In experiments on SrO (Fm-3m), the band gap is 6.0 eV. Calculations on SrO [P63/mmc, hexagonal] with HSE yield a calculated electronic band gap of 4.7 eV.

Calculations on VO2F [Cc, monoclinic] with HSE yield a calculated electronic band gap of 2.9 eV.

With r2SCAN+rVV10, we obtain for BiSeCl [Pnma] a calculated electronic band gap of 1.8 eV.

Calculations on La2Zr2O7 [Fd-3m] with r²SCAN yield a calculated electronic band gap of 4.6 eV.

Calculations on SnHgTl2S4 [I-42m, tetragonal] with HSE yield a calculated electronic band gap of 1.6 eV.

With HSE, we obtain for Ti2O3(SO4) [F222] a calculated electronic band gap of 4.3 eV.

With evGW0, we obtain for Al2VO8P [C2, monoclinic] a calculated electronic band gap of 8.1 eV.

As measured, CaI2 (P-3m1) has a band gap of 6.0 eV. With DD-r2SCANH with spin-orbit coupling, we obtain for CaI2 [C2/m, monoclinic] a calculated electronic band gap of 5.4 eV.

With HSE, we obtain for K3S2 [Immm, orthorhombic] a calculated electronic band gap of 3.2 eV.

Calculations on SrGe2P2 [P42mc] with r²SCAN yield a calculated electronic band gap of 0.8 eV.

When Ta2CaO6 (phase not stated) is measured, the band gap is 4.0 eV. Calculations on Ta2CaO6 [P-31m, trigonal] with DD-r2SCANH with spin-orbit coupling yield a calculated electronic band gap of 7.0 eV.

Calculations on ordered BaBr0.5Cl1.5 [Pn-3m, cubic] with HSE yield a calculated electronic band gap of 6.5 eV.

Measurements on CuBiOSe (P4/nmm) find a band gap of 0.8 eV (ZrSiCuAs type, approximate). With HSE, we obtain for CuBiOSe [P4/nmm, tetragonal] a calculated electronic band gap of 1.1 eV.

With r2SCAN+D4, we obtain for Li6NHBr2 [Fm-3m, cubic] a calculated electronic band gap of 3.1 eV.

Calculations on AgLi2NaSe2 [Ibam, orthorhombic] with HSE yield a calculated electronic band gap of 3.1 eV.

Calculations on SnGaCaH [P3m1, trigonal] with HSE yield a calculated electronic band gap of 0.7 eV.